DFT results

Boltzmann equation in r²SCAN predicts that Ba6Ga2O8(O2) [I4/m] (temperature: 300) has a mean phonon thermal conductivity at 300 K calculated with the r2SCAN functional of 1.53 W m⁻¹ K⁻¹, a minimum over directions of the lattice thermal conductivity κ_l at 300 K from r2SCAN Boltzmann transport of 1.52 W m⁻¹ K⁻¹, a κ_L,max/κ_L,min at 300 K (r2SCAN, BTE) of 1.01, a mean relative spectral width of the phonon modes at 300 K from Boltzmann transport theory at the r²SCAN level of 4.00 % and a coherence fraction κ_C/(κ_P + κ_C) at 300 K from r2SCAN BTE calculations of 20.44 %.
Boltzmann equation in r²SCAN predicts that La2O2Te [I4/mmm] (temperature: 300) has a mean phonon thermal conductivity at 300 K calculated with the r2SCAN functional of 7.9 W m⁻¹ K⁻¹, a minimum over directions of the lattice thermal conductivity κ_l at 300 K from r2SCAN Boltzmann transport of 4.24 W m⁻¹ K⁻¹, a κ_L,max/κ_L,min at 300 K (r2SCAN, BTE) of 2.30, a mean relative spectral width of the phonon modes at 300 K from Boltzmann transport theory at the r²SCAN level of 1.62 % and a coherence fraction κ_C/(κ_P + κ_C) at 300 K from r2SCAN BTE calculations of 1.42 %.
Boltzmann equation in r²SCAN gives Ag1 Al1 Cd2 Se4 [Pmn2_1, no. 31] (temperature: 300) a mean phonon thermal conductivity at 300 K calculated with the r2SCAN functional of 1.52 W m⁻¹ K⁻¹, a minimum over directions of the lattice thermal conductivity κ_l at 300 K from r2SCAN Boltzmann transport of 1.28 W m⁻¹ K⁻¹, a κ_L,max/κ_L,min at 300 K (r2SCAN, BTE) of 1.35, a mean relative spectral width of the phonon modes at 300 K from Boltzmann transport theory at the r²SCAN level of 3.34 % and a coherence fraction κ_C/(κ_P + κ_C) at 300 K from r2SCAN BTE calculations of 7.09 %.
Boltzmann equation in r²SCAN gives Ba3Sn2 [P4/mbm] (temperature: 300) (remark: without scattering by electrons or spins; metallic, and in good metals electrons carry most of the heat; the lattice part leaves out scattering by electrons, so may be too high) a mean phonon thermal conductivity at 300 K calculated with the r2SCAN functional of 0.90 W m⁻¹ K⁻¹, a minimum over directions of the lattice thermal conductivity κ_l at 300 K from r2SCAN Boltzmann transport of 0.87 W m⁻¹ K⁻¹ and a κ_L,max/κ_L,min at 300 K (r2SCAN, BTE) of 1.02.